{"compound": "Ni impurity at the coincidence interface of (111)-oriented Cu and (0001)-oriented Ti", "system": "preferred site, one solute per 0.66 nm², interface cell of 4:3 surface cells, relative rotation 30°, strain applied to Ti -0.6% and -0.6%", "method": "DFT (r2SCAN)", "remark": "an idealized interface, with no sites tried inside the Ti", "distance between the nickel solute and its closest titanium neighbor [Å]": 2.31, "distance between the nickel solute and its closest copper neighbor [Å]": 2.41, "V_Voronoi of the Ni solute [Å³]": 12.2}